Computed values

r2SCAN run on GaTe2Tl (#40) finished: calculated E_gap = 0.72 eV; vs measured: GaTe2Tl (I4/mcm): band gap 1.2 eV (indirect)
r2SCAN run on AgCl6CoCs2 (#164), on the lattice of Rb2AgCoCl6 finished: calculated minimum vertical band gap = 1.189 eV
PBEsol run on AgIn6Bi (P4/mmm) finished: DOS within ~0.2 eV of EF = 0.418 states/eV per atom
HSE06 run on CrNi2O6Ta (#146) (remark: doubtful: it includes the strain energy of another functional's geometry) finished: enthalpy of formation = -2.20 eV atom⁻¹